With HSE, we obtain for Cu substituting for Si (Cu_{Si}) in α-quartz silica (lowest formation energy configuration for each q) (remark: the supercell may bias an open shell's anisotropy; not checked against measurements) an algebraically smallest eigenvalue of Pij, the elastic dipole tensor, in the 0 charge state (positive if the crystal expands) of -1.8 eV, a second-largest principal component of the elastic dipole tensor for charge state 0 (positive if the defect expands the lattice) of -0.2 eV and a largest eigenvalue of the defect force-dipole tensor at charge 0 (positive when the defect expands the lattice) of 2.2 eV.
Calculations on sulfur adatom on a free-standing trigonal-prismatic (2H) MoS2 monolayer with rev-vdW-DF2 yield a favored charge state with the Fermi energy at the gap centre of 0.00 e.